Simulation summary

r2SCAN ΔSCF predicts that an In atom (with a share of the trapped electrons; neighbours O at 2.05, 2.23, 2.28, 2.41 and 2.53 Å; nearest metal In at 2.75 Å; 2.81 Å from the defect) at an O vacancy holding one H (charge -1; as H on metal; the missing O was bonded to 4 In; nearest metals In at 2.0 Å, In at 2.4 Å, Zn at 2.6 Å, In at 2.8 Å and In at 2.8 Å) in amorphous In-Ga-Zn oxide (In:Ga:Zn = 10:1:1) (remark: not checked against measurements; a learned potential made the glass; it may ionize in a larger cell; metals trap two of the electrons, and in HSE06 such forms are almost never as stable as charge +1; includes a lasting rearrangement of the glass; without the cell's charged background, about 0.2 eV higher per unit of positive charge) has an In 3d core-level shift (CLS) from the mean In binding energy in the pristine film of -0.19 eV. HSE06 ΔSCF on r2SCAN geometries gives an In atom (neighbours O at 2.10, 2.11, 2.12, 2.17 and 2.27 Å; nearest metal Ga at 2.85 Å; 2.8 Å from the defect) at interstitial H (charge +1; as a hydroxyl; nearest metals Zn at 2.4 Å, In at 2.6 Å, In at 2.7 Å, In at 2.8 Å and In at 3.4 Å) in amorphous In-Ga-Zn oxide (In:Ga:Zn = 3:1:1) (remark: not checked against measurements; a learned potential made the glass; without the cell's charged background, about 0.2 eV higher per unit of positive charge) an In 3d core-level shift (CLS) from the mean In binding energy in the pristine film of 0.30 eV.